- clean (101̄0) surface of wurtzite ZnO, N atom (in C9H24HfN3; bonded to 2 C and Hf) of the adsorbed product of the step Hf(NEtMe)4 → Hf(NEtMe)3* + NEtMe*, surface coverage 0.75 nm⁻²: PBEsol ΔSCF on r2SCAN+rVV10 geometries (remark: not checked against measurements; the product may have lower forms) binding-energy offset of the N 1s photoemission line from that of N bonded to one Hf and 2 C in Hf(NMeEt)4 gas 0.04 eV
- Si, iridium interstitial defect, charge 0, spin 1/2, about Cs symmetry, nucleus: Si with 4 Si at 2.33 to 2.37 Å, 2.33 Å from the atom with the most spin: r2SCAN on HSE06 geometries (remark: the isotropic part lacks core polarization) A_iso(²⁹Si) 7.51 MHz, anisotropic ²⁹Si hyperfine constant b (A∥ = a + 2b) 0.58 MHz
- zinc-blende InP (F-43m), interstitial Ag, with the pure elements as reservoirs: r2SCAN+rVV10 with HSE06 band edges (remark: a lower state may be missing; not checked against measurements) defect formation energy E^f for a mid-gap Fermi level 1.28 eV, thermodynamically stable charge state at E_F = E_VBM + E_g/2 1 e
- amorphous Ga-Zn oxide (Ga:Zn = 1:2), Zn atom (neighbours O at 1.94, 2.01, 2.03 and 2.08 Å; H at 1.73 Å; nearest metal Ga at 2.72 Å; 1.73 Å from the defect) at interstitial H (charge 0; as H on metal; nearest metals Zn at 1.7 Å, Zn at 1.9 Å, Zn at 2.9 Å, Zn at 3.0 Å and Ga at 3.1 Å): r2SCAN meta-GGA (remark: a learned potential made the glass; this form is never the stable one in HSE06) s-orbital spin population in the atom's PAW sphere -0.011 electrons, p-electron spin moment of the atom within its PAW sphere 0.001 electrons, d component of the site-projected spin magnetisation (PAW sphere) 0.091 electrons
- wurtzite AlN with 12.5% Li and 25% Si on the cation sublattice, stress-free, Al₃₀Si₁₂Li₆N₄₈ SQS supercell, one configuration: r2SCAN+rVV10 effective coordination number (ECN) of N 3.7, average length of bonds to N 1.847 Å
- TiN (Fm3̄m, No. 225), cleavage along the (111) plane, fracture surfaces ending in N and Ti layers respectively, originally 1.22 Å apart: r2SCAN meta-GGA (remark: not checked against measurements; r2SCAN probably overstates the clean faces' magnetism) relaxed W_sep (1×1 cell, total for the two surfaces) 7.08 J/m², unrelaxed cleavage energy (total for both faces) 10.55 J/m², critical cleavage stress σ_c for rigid separation 67.7 GPa, opening δ at σ_max 0.67 Å, ideal work of separation per severed bond (no relaxation) 1.70 eV
- reaction Ru(CO)5(g) + 3 [AlH(CH3)2]2(g) → RuAl6(s) + 5 CO(g) + 6 CH3(g) + 6 CH4(g): ωB97M-V with measured sublimation enthalpies and rev-vdW-DF2's formation energy of the solid (remark: this method missed its lab check) ΔH_rxn(298 K) 8.46 eV
- non-crystalline HfO₂ with 6.7 surface OH groups per square nanometer, reaction O-H* + PH2(tBu) → O-PH(tBu)* + H2 (PH2(tBu) = (tert-butyl)phosphine), lateral cell area: 1.19 nm²: rev-vdW-DF2//r2SCAN+rVV10 (remark: not checked against measurements; one patch of a glass that a learned potential made; other bonds change too; the gaseous product is hardly bound there) energy change of reaction from isolated reactants to adsorbed products 0.71 eV